the aqueous cleavage of the Si-O bond of Si(CH3)3-OH (a cluster model of a low-k organosilicate) by water, 3 further explicit waters, in pure water, direct path with no adduct
functional: B3LYP-D4/C-PCM
remark: this method missed its lab check
Gibbs free energy increase at 25 °C between the two points that define the ωB97M-V barrier: 157.3 kJ/mol

amorphous Ga-Zn oxide (Ga:Zn = 1:5), O atom (bonded to 1 Ga and 3 Zn at 1.83 to 2.07 Å), defect-free, quenched sample 3
functional: LAK on r2SCAN geometries
remark: such values missed their lab check; a learned potential made the glass
¹⁷O quadrupolar coupling constant C_Q: -2.68 MHz

alpha-Al2O3 (space group R-3c), interstitial Au, in its lowest form at each charge
functional: DD-r2SCAN
remark: a doubtful state; not checked against measurements
transition level ε(+1/-1) measured from the VBM: 7.09 eV
pressure coefficient of the (+1/-1) charge transition level with respect to the valence band edge: 8 meV/GPa
pressure dependence of the (+1/-1) level depth below EC, d(EC − ET)/dP: 42 meV/GPa

amorphous In-Ga-Zn oxide (In:Ga:Zn = 1:4:1), Ga atom (neighbours O at 1.83, 1.87, 1.88 and 1.90 Å; nearest metal In at 3.11 Å; 6.9 Å from the defect) at an O vacancy holding one H (charge 0; as H on metal; the missing O was bonded to 1 In and 2 Ga; nearest metals Ga at 1.7 Å, Ga at 2.1 Å, In at 3.0 Å, Ga at 3.2 Å and Ga at 3.3 Å)
functional: LAK on r2SCAN geometries
remark: a learned potential made the glass; it may ionize in a larger cell; this form is never the stable one in HSE06
site-projected s spin magnetisation (PAW sphere): 0.006 electrons
p-orbital spin population in the atom's PAW sphere: 0.004 electrons
d component of the site-projected spin magnetisation (PAW sphere): 0.001 electrons

monoclinic HfO2, space group P21/c, doped with terbium (6.25% of cation sites) and containing 1.56% compensating oxygen vacancies, stress-free, one quasi-random Hf30Tb2O63 cell
functional: DFT (PBEsol)
direction-averaged clamped-strain static permittivity: 18.0
smallest principal component of the clamped static dielectric tensor: 15.2
intermediate principal value of the clamped static dielectric tensor: 18.5
highest principal static relative permittivity at constant strain: 20.3

CO⁺ + Co(CO)(NO)(OH2) + 2e⁻ fragmentation channel of gas-phase Co(CO)2(NO)(OH2) under electron impact
functional: CCSD(T)//ωB97X-D3(BJ)
remark: not checked against measurements; some of this molecule's thresholds have a large triples correction
thermochemical threshold at 0 K: 15.28 eV

CoF2* → CoF* + F* on Co/Si-terminated CoSi2(110)
functional: r2SCAN+rVV10//rev-vdW-DF2
remark: the same calculation in rev-vdW-DF2 missed its lab check
barrier height from the adsorbed reactant to the transition state: 0.44 eV

TiB2 (space group P6/mmm), dissolved Sc, rich limits set by the pure elements or spontaneous vacancies, ignoring other compounds
functional: PBEsol on r2SCAN geometries
remark: the same calculation in r2SCAN missed its lab check; may not be converged with the cell's size; this route is in doubt
equilibrium Ea for Ti-vacancy-assisted diffusion from the ground-state site, Ti-rich: 11.88 eV
equilibrium activation energy Q for diffusion via Ti vacancies in the B-rich limit, measured from its lowest-energy site: 8.50 eV